First-principles data

CdTe (110) on ZnSnSb2 (110)
functional: r2SCAN+rVV10 with HSE06 band edges
valence-band edge of CdTe above that of ZnSnSb2: -0.781 eV
conduction-band edge of CdTe above that of ZnSnSb2: 0.148 eV

PbTe (100) on Mg2Sn (110)
functional: r2SCAN+rVV10 with HSE06 band edges
valence-band edge of PbTe above that of Mg2Sn: -1.13 eV
conduction-band edge of PbTe above that of Mg2Sn: -0.788 eV

P63mc AlN(10-10) on Pmc21 AlGaN2(010) [wurtzite (10-10)]
functional: r2SCAN+rVV10 with HSE06 band edges
valence-band edge of AlN above that of AlGaN2: -0.450 eV
conduction-band edge of AlN above that of AlGaN2: 0.805 eV

LiBr (100) on ZnSiAs2 (100)
functional: r2SCAN+rVV10 with HSE06 band edges
valence-band edge of LiBr above that of ZnSiAs2: -1.60 eV
conduction-band edge of LiBr above that of ZnSiAs2: 2.84 eV

KCl (110) on LuNiSb (110), lattice match 3
functional: r2SCAN+rVV10 with HSE06 band edges
valence-band edge of KCl above that of LuNiSb: -6.03 eV
conduction-band edge of KCl above that of LuNiSb: 0.217 eV

trigonal SiO2 (10-10) on hexagonal GaN (10-10)
functional: r2SCAN+rVV10 with HSE06 band edges
valence-band edge of SiO2 above that of GaN: -1.56 eV
conduction-band edge of SiO2 above that of GaN: 3.10 eV
experiment: the interface of GaN with SiO2: valence band offset = 2 eV (GaN's edge is the higher, plasma oxidation of Si, XPS); the interface of GaN with SiO2 (amorphous): conduction band offset = 3.6 eV (in size, film)

NaCl (100) on PdS2 (001)
functional: r2SCAN+rVV10 with HSE06 band edges
valence-band edge of NaCl above that of PdS2: -2.45 eV
conduction-band edge of NaCl above that of PdS2: 3.33 eV

P42/mnm SnO2(100) on Fd-3m Si(110), fit 2
functional: r2SCAN+rVV10 with HSE06 band edges
valence-band edge of SnO2 above that of Si: -2.96 eV
conduction-band edge of SnO2 above that of Si: -1.22 eV